Relaxed structures from a DFT study of adsorbed atomic Br on the (110) surface of Mo (Im-3m); unreconstructed, with the step along [1-11], on the vicinal (5 4 -1) surface with terraces 11.5 Å wide, one Br per 8.1 Å of step

They can include metastable forms, forms that only their symmetry keeps from distorting, and reference structures, such as a clean host or a free molecule. Many lattices were held, and may come from another functional.

A slab (1 Br and 69 Mo atoms), relaxed in PBEsol with the first 33 atoms held:
70
Lattice="8.1268 0 0 0 11.7039 0 0 0 24.6" pbc="T T F"
Mo 0.903 7.524 5.491
Mo 3.612 7.524 5.491
Mo 6.321 7.524 5.491
Mo 1.806 10.032 5.973
Mo 4.515 10.032 5.973
Mo 7.224 10.032 5.973
Mo 0 0.836 6.456
Mo 2.709 0.836 6.456
Mo 5.418 0.836 6.456
Mo 0.903 3.344 6.939
Mo 3.612 3.344 6.939
Mo 6.321 3.344 6.939
Mo 1.806 5.852 7.421
Mo 4.515 5.852 7.421
Mo 7.224 5.852 7.421
Mo 0 8.36 7.904
Mo 2.709 8.36 7.904
Mo 5.418 8.36 7.904
Mo 0.903 10.868 8.387
Mo 3.612 10.868 8.387
Mo 6.321 10.868 8.387
Mo 1.806 1.672 8.869
Mo 4.515 1.672 8.869
Mo 7.224 1.672 8.869
Mo 0 4.18 9.352
Mo 2.709 4.18 9.352
Mo 5.418 4.18 9.352
Mo 0.903 6.688 9.835
Mo 3.612 6.688 9.835
Mo 6.321 6.688 9.835
Mo 1.806 9.196 10.317
Mo 4.515 9.196 10.317
Mo 7.224 9.196 10.317
Mo 2.704 0.002 10.793
Mo 5.418 0.006 10.792
Mo 8.124 0.005 10.793
Mo 0.881 2.529 11.263
Mo 3.59 2.526 11.259
Mo 6.3 2.526 11.26
Mo 1.765 5.044 11.784
Mo 4.474 5.051 11.79
Mo 7.191 5.052 11.789
Mo 2.67 7.541 12.279
Mo 5.386 7.553 12.273
Mo 8.091 7.551 12.283
Mo 0.884 10.03 12.745
Mo 3.599 10.036 12.72
Mo 6.294 10.045 12.719
Mo 1.805 0.839 13.201
Mo 4.51 0.836 13.206
Mo 7.223 0.834 13.211
Mo 5.378 3.343 13.679
Mo 2.668 3.357 13.689
Mo 8.087 3.357 13.694
Mo 0.889 5.866 14.244
Mo 3.608 5.876 14.206
Mo 6.286 5.858 14.211
Mo 7.214 8.347 14.618
Mo 1.881 8.443 14.618
Mo 4.54 8.372 14.586
Mo 5.402 10.882 15.042
Mo 8.114 10.911 15.042
Mo 2.694 10.902 15.054
Mo 0.933 1.677 15.515
Mo 3.622 1.678 15.512
Mo 6.333 1.681 15.508
Mo 1.805 4.076 15.941
Mo 4.498 4.098 15.917
Mo 7.189 4.077 15.925
Br 0.582 7.321 16.561

A slab (1 Br and 69 Mo atoms), relaxed in PBEsol with the first 33 atoms held:
70
Lattice="8.1268 0 0 0 11.7039 0 0 0 24.6" pbc="T T F"
Mo 0.903 7.524 5.491
Mo 3.612 7.524 5.491
Mo 6.321 7.524 5.491
Mo 1.806 10.032 5.973
Mo 4.515 10.032 5.973
Mo 7.224 10.032 5.973
Mo 0 0.836 6.456
Mo 2.709 0.836 6.456
Mo 5.418 0.836 6.456
Mo 0.903 3.344 6.939
Mo 3.612 3.344 6.939
Mo 6.321 3.344 6.939
Mo 1.806 5.852 7.421
Mo 4.515 5.852 7.421
Mo 7.224 5.852 7.421
Mo 0 8.36 7.904
Mo 2.709 8.36 7.904
Mo 5.418 8.36 7.904
Mo 0.903 10.868 8.387
Mo 3.612 10.868 8.387
Mo 6.321 10.868 8.387
Mo 1.806 1.672 8.869
Mo 4.515 1.672 8.869
Mo 7.224 1.672 8.869
Mo 0 4.18 9.352
Mo 2.709 4.18 9.352
Mo 5.418 4.18 9.352
Mo 0.903 6.688 9.835
Mo 3.612 6.688 9.835
Mo 6.321 6.688 9.835
Mo 1.806 9.196 10.317
Mo 4.515 9.196 10.317
Mo 7.224 9.196 10.317
Mo 0 0.006 10.796
Mo 2.706 0.004 10.792
Mo 5.413 0.006 10.798
Mo 0.884 2.524 11.266
Mo 3.592 2.526 11.268
Mo 6.303 2.527 11.262
Mo 1.767 5.047 11.79
Mo 4.476 5.046 11.784
Mo 7.185 5.051 11.784
Mo 2.671 7.547 12.271
Mo 5.378 7.547 12.274
Mo 8.089 7.545 12.267
Mo 0.888 10.04 12.73
Mo 3.598 10.037 12.735
Mo 6.307 10.037 12.734
Mo 1.809 0.836 13.225
Mo 4.53 0.831 13.193
Mo 7.226 0.848 13.215
Mo 2.676 3.351 13.688
Mo 5.387 3.359 13.69
Mo 8.105 3.357 13.705
Mo 0.9 5.914 14.212
Mo 3.599 5.874 14.223
Mo 6.311 5.882 14.217
Mo 1.818 8.377 14.581
Mo 4.534 8.368 14.579
Mo 7.24 8.374 14.578
Mo 2.694 10.88 15.037
Mo 5.408 10.901 15.037
Mo 8.125 10.895 15.058
Mo 3.644 1.687 15.522
Mo 6.337 1.687 15.524
Mo 0.865 1.619 15.573
Mo 1.82 4.108 15.908
Mo 7.232 4.129 15.922
Mo 4.584 4.158 15.921
Br 2.224 2.179 17.757

A slab (1 Br and 69 Mo atoms), relaxed in PBEsol with the first 33 atoms held:
70
Lattice="8.1268 0 0 0 11.7039 0 0 0 24.6" pbc="T T F"
Mo 0.903 7.524 5.491
Mo 3.612 7.524 5.491
Mo 6.321 7.524 5.491
Mo 1.806 10.032 5.973
Mo 4.515 10.032 5.973
Mo 7.224 10.032 5.973
Mo 0 0.836 6.456
Mo 2.709 0.836 6.456
Mo 5.418 0.836 6.456
Mo 0.903 3.344 6.939
Mo 3.612 3.344 6.939
Mo 6.321 3.344 6.939
Mo 1.806 5.852 7.421
Mo 4.515 5.852 7.421
Mo 7.224 5.852 7.421
Mo 0 8.36 7.904
Mo 2.709 8.36 7.904
Mo 5.418 8.36 7.904
Mo 0.903 10.868 8.387
Mo 3.612 10.868 8.387
Mo 6.321 10.868 8.387
Mo 1.806 1.672 8.869
Mo 4.515 1.672 8.869
Mo 7.224 1.672 8.869
Mo 0 4.18 9.352
Mo 2.709 4.18 9.352
Mo 5.418 4.18 9.352
Mo 0.903 6.688 9.835
Mo 3.612 6.688 9.835
Mo 6.321 6.688 9.835
Mo 1.806 9.196 10.317
Mo 4.515 9.196 10.317
Mo 7.224 9.196 10.317
Mo 2.704 0.007 10.795
Mo 5.415 0.007 10.796
Mo 8.122 0.003 10.794
Mo 0.877 2.524 11.268
Mo 3.588 2.529 11.262
Mo 6.3 2.525 11.262
Mo 1.766 5.048 11.79
Mo 7.187 5.05 11.795
Mo 4.478 5.051 11.786
Mo 2.668 7.543 12.273
Mo 5.383 7.549 12.267
Mo 8.088 7.545 12.272
Mo 0.887 10.037 12.73
Mo 3.596 10.038 12.734
Mo 6.305 10.038 12.734
Mo 1.8 0.823 13.2
Mo 4.509 0.84 13.209
Mo 7.22 0.84 13.219
Mo 2.68 3.347 13.686
Mo 5.387 3.369 13.684
Mo 8.102 3.355 13.702
Mo 0.903 5.865 14.235
Mo 3.608 5.885 14.215
Mo 6.308 5.896 14.225
Mo 1.822 8.367 14.573
Mo 4.533 8.379 14.582
Mo 7.237 8.376 14.581
Mo 2.687 10.895 15.044
Mo 5.401 10.884 15.058
Mo 8.105 10.894 15.058
Mo 6.293 1.644 15.502
Mo 0.885 1.66 15.544
Mo 3.617 1.676 15.493
Mo 4.53 4.117 15.929
Mo 7.189 4.074 15.935
Mo 1.919 4.17 15.943
Br 0.586 3.072 17.891

A slab (1 Br and 69 Mo atoms), relaxed in PBEsol with the first 33 atoms held:
70
Lattice="8.1268 0 0 0 11.7039 0 0 0 24.6" pbc="T T F"
Mo 0.903 7.524 5.491
Mo 3.612 7.524 5.491
Mo 6.321 7.524 5.491
Mo 1.806 10.032 5.973
Mo 4.515 10.032 5.973
Mo 7.224 10.032 5.973
Mo 0 0.836 6.456
Mo 2.709 0.836 6.456
Mo 5.418 0.836 6.456
Mo 0.903 3.344 6.939
Mo 3.612 3.344 6.939
Mo 6.321 3.344 6.939
Mo 1.806 5.852 7.421
Mo 4.515 5.852 7.421
Mo 7.224 5.852 7.421
Mo 0 8.36 7.904
Mo 2.709 8.36 7.904
Mo 5.418 8.36 7.904
Mo 0.903 10.868 8.387
Mo 3.612 10.868 8.387
Mo 6.321 10.868 8.387
Mo 1.806 1.672 8.869
Mo 4.515 1.672 8.869
Mo 7.224 1.672 8.869
Mo 0 4.18 9.352
Mo 2.709 4.18 9.352
Mo 5.418 4.18 9.352
Mo 0.903 6.688 9.835
Mo 3.612 6.688 9.835
Mo 6.321 6.688 9.835
Mo 1.806 9.196 10.317
Mo 4.515 9.196 10.317
Mo 7.224 9.196 10.317
Mo 0.002 0.004 10.804
Mo 2.707 0.004 10.802
Mo 5.42 0.005 10.796
Mo 0.882 2.523 11.267
Mo 3.59 2.524 11.262
Mo 6.297 2.525 11.26
Mo 1.769 5.049 11.785
Mo 4.474 5.046 11.785
Mo 7.186 5.045 11.784
Mo 2.674 7.543 12.276
Mo 5.383 7.54 12.27
Mo 8.09 7.547 12.267
Mo 3.618 10.028 12.717
Mo 6.312 10.039 12.729
Mo 0.901 10.036 12.751
Mo 1.803 0.836 13.222
Mo 4.512 0.831 13.209
Mo 7.232 0.84 13.229
Mo 2.669 3.355 13.694
Mo 5.383 3.355 13.689
Mo 8.091 3.374 13.681
Mo 0.901 5.88 14.216
Mo 3.613 5.876 14.218
Mo 6.322 5.87 14.217
Mo 1.815 8.362 14.567
Mo 4.537 8.382 14.568
Mo 7.244 8.368 14.579
Mo 8.049 10.837 15.087
Mo 2.721 10.91 15.08
Mo 5.403 10.899 15.067
Mo 3.681 1.708 15.523
Mo 6.336 1.665 15.503
Mo 0.966 1.688 15.567
Mo 1.798 4.11 15.922
Mo 4.529 4.115 15.92
Mo 7.234 4.108 15.916
Br 1.261 11.358 17.259

A slab (1 Br and 69 Mo atoms), relaxed in PBEsol with the first 33 atoms held:
70
Lattice="8.1268 0 0 0 11.7039 0 0 0 24.6" pbc="T T F"
Mo 0.903 7.524 5.491
Mo 3.612 7.524 5.491
Mo 6.321 7.524 5.491
Mo 1.806 10.032 5.973
Mo 4.515 10.032 5.973
Mo 7.224 10.032 5.973
Mo 0 0.836 6.456
Mo 2.709 0.836 6.456
Mo 5.418 0.836 6.456
Mo 0.903 3.344 6.939
Mo 3.612 3.344 6.939
Mo 6.321 3.344 6.939
Mo 1.806 5.852 7.421
Mo 4.515 5.852 7.421
Mo 7.224 5.852 7.421
Mo 0 8.36 7.904
Mo 2.709 8.36 7.904
Mo 5.418 8.36 7.904
Mo 0.903 10.868 8.387
Mo 3.612 10.868 8.387
Mo 6.321 10.868 8.387
Mo 1.806 1.672 8.869
Mo 4.515 1.672 8.869
Mo 7.224 1.672 8.869
Mo 0 4.18 9.352
Mo 2.709 4.18 9.352
Mo 5.418 4.18 9.352
Mo 0.903 6.688 9.835
Mo 3.612 6.688 9.835
Mo 6.321 6.688 9.835
Mo 1.806 9.196 10.317
Mo 4.515 9.196 10.317
Mo 7.224 9.196 10.317
Mo 2.702 0 10.801
Mo 5.409 0.001 10.793
Mo 8.122 0.003 10.799
Mo 0.879 2.526 11.259
Mo 3.585 2.522 11.262
Mo 6.299 2.524 11.259
Mo 1.765 5.048 11.784
Mo 4.474 5.046 11.788
Mo 7.185 5.048 11.785
Mo 2.676 7.528 12.249
Mo 5.38 7.547 12.274
Mo 8.09 7.549 12.274
Mo 0.888 10.038 12.738
Mo 3.585 10.027 12.748
Mo 6.308 10.046 12.736
Mo 1.788 0.833 13.23
Mo 4.499 0.833 13.208
Mo 7.193 0.855 13.193
Mo 2.671 3.358 13.686
Mo 5.374 3.357 13.687
Mo 8.087 3.355 13.693
Mo 0.894 5.882 14.21
Mo 3.6 5.882 14.213
Mo 6.317 5.87 14.22
Mo 7.195 8.35 14.573
Mo 1.791 8.356 14.606
Mo 4.528 8.382 14.571
Mo 2.742 10.923 15.11
Mo 5.403 10.888 15.062
Mo 8.087 10.875 15.086
Mo 0.925 1.699 15.506
Mo 3.613 1.671 15.519
Mo 6.326 1.654 15.501
Mo 1.808 4.12 15.919
Mo 4.51 4.116 15.912
Mo 7.211 4.102 15.916
Br 1.387 9.613 16.931

A slab (1 Br and 69 Mo atoms), relaxed in PBEsol with the first 33 atoms held:
70
Lattice="8.1268 0 0 0 11.7039 0 0 0 24.6" pbc="T T F"
Mo 0.903 7.524 5.491
Mo 3.612 7.524 5.491
Mo 6.321 7.524 5.491
Mo 1.806 10.032 5.973
Mo 4.515 10.032 5.973
Mo 7.224 10.032 5.973
Mo 0 0.836 6.456
Mo 2.709 0.836 6.456
Mo 5.418 0.836 6.456
Mo 0.903 3.344 6.939
Mo 3.612 3.344 6.939
Mo 6.321 3.344 6.939
Mo 1.806 5.852 7.421
Mo 4.515 5.852 7.421
Mo 7.224 5.852 7.421
Mo 0 8.36 7.904
Mo 2.709 8.36 7.904
Mo 5.418 8.36 7.904
Mo 0.903 10.868 8.387
Mo 3.612 10.868 8.387
Mo 6.321 10.868 8.387
Mo 1.806 1.672 8.869
Mo 4.515 1.672 8.869
Mo 7.224 1.672 8.869
Mo 0 4.18 9.352
Mo 2.709 4.18 9.352
Mo 5.418 4.18 9.352
Mo 0.903 6.688 9.835
Mo 3.612 6.688 9.835
Mo 6.321 6.688 9.835
Mo 1.806 9.196 10.317
Mo 4.515 9.196 10.317
Mo 7.224 9.196 10.317
Mo 2.706 0.006 10.798
Mo 5.413 0.007 10.795
Mo 8.122 0.009 10.798
Mo 0.882 2.529 11.268
Mo 3.58 2.528 11.261
Mo 6.29 2.533 11.271
Mo 1.768 5.05 11.794
Mo 4.48 5.054 11.788
Mo 7.193 5.057 11.783
Mo 2.669 7.546 12.274
Mo 5.38 7.545 12.27
Mo 8.089 7.55 12.271
Mo 0.891 10.041 12.734
Mo 3.597 10.04 12.732
Mo 6.307 10.044 12.737
Mo 1.798 0.846 13.217
Mo 4.507 0.845 13.216
Mo 7.222 0.835 13.212
Mo 5.415 3.349 13.646
Mo 2.694 3.367 13.711
Mo 8.096 3.366 13.685
Mo 0.905 5.866 14.235
Mo 3.625 5.859 14.217
Mo 6.309 5.865 14.223
Mo 1.826 8.376 14.575
Mo 4.539 8.376 14.57
Mo 7.244 8.378 14.575
Mo 2.689 10.89 15.046
Mo 5.404 10.895 15.05
Mo 8.109 10.891 15.057
Mo 0.92 1.695 15.506
Mo 3.63 1.694 15.492
Mo 6.317 1.699 15.496
Mo 7.185 4.118 15.935
Mo 1.752 4.118 15.982
Mo 4.547 4.153 16.002
Br 3.138 4.709 18.064
